K6ZnS4 in P63mc, -1.5% strain applied along the [11-20] axis by MACE-MPA-0 (machine-learned potential) -> strain energy Es 0.595 meV per atom, σ (uniaxial, tension positive) -0.413 GPa
TiTaWMo in Cmm2, -1.6% biaxial strain in the (010) plane by PET-OMAD-S (machine-learned potential) -> strain energy Es 6.551 meV per atom, avg. in-plane stress (+ = tension) -4.265 GPa
CdMn2ZnSe4 in Pm, +1.5% equibiaxial strain in (100) by MACE-MPA-0 (machine-learned potential) -> strain energy Es 2.824 meV per atom, avg. in-plane stress (+ = tension) 1.136 GPa
Ga6N5P in Cm, +1% equibiaxial strain in (001) by PET-MAD-S 1.6 (machine-learned potential) -> strain energy Es 2.143 meV per atom, avg. in-plane stress (+ = tension) 2.769 GPa
AlB5N6 in P-62m, -3% uniaxial strain along [1-100] by PET-OMat-S+D3(BJ) (machine-learned potential) -> strain energy Es 18.23 meV per atom, σ (uniaxial, tension positive) -21.06 GPa
MgCdZnO3 in Cm, shear strain of +1.5% between the [010] and [001] directions by SevenNet-l3i5 (machine-learned potential) -> strain energy Es 0.503 meV per atom, shearing stress (τ) 0.779 GPa
WMoO6 in I4/mmm, -0.75% equibiaxial strain in (100) by SevenNet-l3i5 (machine-learned potential) -> strain energy Es 1.970 meV per atom, avg. in-plane stress (+ = tension) -2.953 GPa
SnGeSi2O8 in P2/m, +1.2% biaxial strain in the (001) plane by MACE-MPA-0+D3(BJ) (machine-learned potential) -> strain energy Es 3.265 meV per atom, avg. in-plane stress (+ = tension) 4.647 GPa
Ca6N2SbAs in Fm-3m, +2.4% equibiaxial strain in (110) by PBE -> strain energy Es 10.47 meV per atom, avg. in-plane stress (+ = tension) 3.059 GPa
rutile TiO2 in P42/mnm, +2% uniaxial strain along [001] by PBEsol -> strain energy Es 4.772 meV per atom, σ (uniaxial, tension positive) 7.306 GPa
W3GeSi5 in Cm, shear strain of +4.5% between the [001] and [010] directions by PET-MAD-S 1.6 (machine-learned potential) -> strain energy Es 17.60 meV per atom, shearing stress (τ) 9.328 GPa
CuPt-ordered GaAlAs2 in R3m, +3% strain applied along the [1-100] axis by PET-OMat-S (machine-learned potential) -> strain energy Es 6.781 meV per atom, σ (uniaxial, tension positive) 3.052 GPa
gold(I) bromide in P42/ncm, +2% strain applied along the [100] axis by LDA -> strain energy Es -0.489 meV per atom, σ (uniaxial, tension positive) -0.258 GPa
TaNbCo4 in P-3m1, +2% (0001) biaxial strain, out-of-plane dimension fixed by PBE (remark: doubtful) -> strain energy Es 14.02 meV per atom
HgZnSeTe in R3m, -1% strain applied along the [0001] axis by MACE-MPA-0 (machine-learned potential) -> strain energy Es 0.567 meV per atom, σ (uniaxial, tension positive) -0.595 GPa
Fe3PtPd4Ni4 in Pmm2, shear strain of +1.5% between the [100] and [010] directions by MACE-MPA-0 (machine-learned potential) -> strain energy Es 1.019 meV per atom, shearing stress (τ) 1.638 GPa